Simulation summary

Compound & Symmetry & Method & Result \\
\hline
Hf-V-Al compound Hf2VAl & P4/mmm & DFT (r2SCAN) & stiffness coefficient c11 168 GPa; stiffness coefficient c12 108 GPa; stiffness coefficient c13 94.1 GPa; stiffness coefficient c33 169 GPa; stiffness coefficient c44 90.0 GPa; stiffness coefficient c66 88.0 GPa \\
niobium copper carbide Nb2CuC & P63/mmc & DFT (r2SCAN) & plasma frequency 4.31 eV; root mean square (RMS) electron velocity on the Fermi surface 3.95 ×10⁵ m/s; ρ_0 × λ 11.1 ×10⁻¹⁶ Ω m²; minimum plasma energy ħω_p 3.85 eV; largest principal plasma frequency 5.11 eV; product of resistivity and electron mean free path along the most favourable axis 8.94 ×10⁻¹⁶ Ω m² \\